First-principles data

Calculations on Ga vacancy near the interface of coherently strained Al0.25Ga0.75N on GaN(0001) (4.2 Å into the Al0.25Ga0.75N from interface 1, the Ga face, (0001), of GaN against Al0.25Ga0.75N) with HSE06 (remark: one site in one model; a metastable level; the defect moves or rebonds away from this site; a broken-symmetry spin state; this method missed its lab check) yield a thermodynamic charge-state transition energy (+2/+1) from the valence band top of GaN of 0.67 eV.
With HSE06, we obtain for the V_O + 2H defect close to the interface of SiO2 on the polar faces of GaN (0.7 Å into amorphous SiO2 from interface 1 (Ga face, (0001), of GaN)) (remark: one site in one model; a metastable level; this method missed its lab check) a thermodynamic charge-state transition energy (+2/+1) from the valence band top of GaN of 2.46 eV and a thermodynamic charge-state transition energy (+1/0) from the valence band top of GaN of 1.29 eV.
With r2SCAN, we obtain for interstitial O near the interface of HfO2 on GaN(0001) (4.4 Å into the amorphous HfO2 from interface 2, the N face, (000-1), of GaN against HfO2, bonded to 3 Hf + 1 O at charge 0, bonded to 4 Hf at charge -2) (remark: one site in one model; includes a wider rearrangement of the stack; not converged with the cell's size; the same calculation in HSE06 missed its lab check) a thermodynamic charge-state transition energy (0/-2) from the valence band top of GaN of 0.45 eV.
Calculations on a Si dangling bond with three N back-bonds and added SH near the Si3N4 interface on the polar faces of GaN (5.1 Å into amorphous Si3N4 from interface 2 (N face, (000-1), of GaN)) with r2SCAN (remark: one site in one model; a lower structure may be missing; the passivant also bonds to other atoms; its rebonding leaves an atom further out short of a bond; its depth differs with its charge; the same calculation in HSE06 missed its lab check) yield a thermodynamic charge-state transition energy (+2/0) from the valence band top of GaN of 1.28 eV.
With r2SCAN, we obtain for a Ga-site vacancy with H added, near the interface of Al2O3 on GaN(0001) (d = 3.4 Å into GaN, interface 1: Ga-polar GaN(0001)/Al2O3) (remark: one site in one model; a metastable level in HSE06; the defect moves or rebonds away from this site; includes a wider rearrangement of the stack; the same calculation in HSE06 missed its lab check) a thermodynamic charge-state transition energy (+3/+2) from the valence band top of GaN of 1.13 eV and a thermodynamic charge-state transition energy (+2/+1) from the valence band top of GaN of 1.61 eV.
With HISS, we obtain for H_i near the Al2SiO5/GaN(0001) interface (Ga-face (0001) GaN against a-Al2SiO5, interface 1, 1.8 Å into the amorphous side, neighbours 1 O (charge +1) or 1 Si (charge -1)) (remark: one site in one model; includes a wider rearrangement of the stack; not converged with the cell's size; its depth differs with its charge; the same calculation in HSE06 missed its lab check) a thermodynamic charge-state transition energy (+1/-1) from the valence band top of GaN of 3.26 eV.
With TASK, we obtain for Ga vacancy near the interface of coherently strained Al0.5Ga0.5N on GaN(0001) (interface 2: N-polar GaN(000-1) against Al0.5Ga0.5N, site 4.2 Å into GaN with 4 N neighbours) (remark: one site in one model; a metastable level in HSE06; the defect moves or rebonds away from this site; the same calculation in HSE06 missed its lab check) a thermodynamic charge-state transition energy (+3/+2) from the valence band top of GaN of 0.44 eV.